Computed values

r2SCAN meta-GGA run on NbNiIrPt [Pmmm] finished: energy of formation = -0.53 eV/atom
r2SCAN meta-GGA run on AgPdPtSi [P4mm, #99] finished: energy of formation = -0.40 eV/atom